Calculated properties

According to r²SCAN, orthorhombic MgCuNa2Cl5 in Cmc2_1, No. 36 has an electron effective mass m_e* along the a direction of 0.38 m_0, an effective mass of electrons along the crystallographic c axis of 0.39 m_0 and an electron mass parallel to the b-axis of 0.41 m_0.

At the r2SCAN+U level, Pb2MnO4 in P-421c shows an electron effective mass in the ab plane of 5.1 m_0 and an effective mass of electrons along the crystallographic c axis of 2.7 m_0.

At the r²SCAN level, orthorhombic CeTl2F6 in Immm, No. 71 shows an electron effective mass m_e* along the a direction of 7.9 m_0.

At the r²SCAN level, orthorhombic Ba2SiO4 (dibarium silicate) in Pnma, No. 62 shows an electron mass parallel to the b-axis of 0.66 m_0, an electron effective mass m_e* along the a direction of 0.74 m_0 and an effective mass of electrons along the crystallographic c axis of 0.84 m_0.

At the r2SCAN+U+rVV10 level, rhombohedral MnMgCs2Br6 in R-3m, No. 166 shows an electron effective mass in the ab plane of 0.39 m_0 and an effective mass of electrons along the crystallographic c axis of 1.6 m_0.

According to r²SCAN, SrP2TeO8 in P21/c has an out-of-plane (⊥ ab) electron effective mass m* of 1.4 m_0, an electron effective mass m_e* along the a direction of 6.6 m_0 and an electron mass parallel to the b-axis of 7.2 m_0.

According to r²SCAN, trigonal PaCrYO6 in P312, No. 149 has an electron effective mass in the ab plane of 2.3 m_0 and an effective mass of electrons along the crystallographic c axis of 10 m_0.

According to r²SCAN, monoclinic RhAgF5 in C2/c, No. 15 has a m_e* at 12° from the (100) plane normal of 1.6 m_0, an electron mass parallel to the b-axis of 3.0 m_0 and an electron effective mass in a direction tilted 12 degrees from the c axis of 10 m_0.